DFT results

rhombohedral BiSbSe2Te [#160] | rev-vdW-DF2 | computed widest gap near the Fermi level 0.348 eV | computed gap between filled and empty levels 0.348 eV; vs measured: BiSbSe2Te (phase not stated): band gap = 0.3 eV (single crystal, approximate, bulk gap of topological insulator)
RbCN4HO [P-1], P substituting for C, 1 in 6 | HSE06 (remark: doubtful) | computed widest gap near the Fermi level 2.201 eV
(101) tetragonal NiCo4Fe5 surface [#83], 10.3-Å-thick slab | r2SCAN+rVV10 (remark: doubtful: it includes the strain energy of another functional's geometry) | surface energy 3.08 J/m2
(010) monoclinic potassium cyanide surface [#9], 10.9-Å-thick slab | PBEsol | mean distance to the nearest neighbour 1.708 Å | distance between the film's outermost nuclei 8.907 Å | shortest distance between two atoms 1.175 Å